Within rev-vdW-DF2, the band of the torsion of CH3 bonded to C (mixed with the skeletal bend at Hf bonded to three N and O; skeletal bend at N bonded to two C and Hf; one mode per cell) at the reacting site after the step O-H* + Hf(NEtMe)4 → O-Hf(NEtMe)3* + HNEtMe on Si(100)-(2×1), with one OH and one H on each dimer, and every OH on the same side of the row (1.2 nm² cell) (remark: not checked against measurements; the product may have lower forms) is found to have an infrared intensity (per cell, field normal to the surface) of 1.1 km/mol.
The band of the antisymmetric Si-O stretch of O bonded to two Si (one mode per cell) at the reacting site after the step O-H* + SiMe3(OEt) → O-SiMe3* + EtOH on amorphous SiO₂ with 4.1 OH/nm² (in-plane cell area of 1.5 nm²) was studied in DFT (PBEsol) (remark: not checked against measurements; one small patch, and a learned potential made the glass; the product may have lower forms), where its infrared intensity (per cell, field normal to the surface) equals 160 km/mol.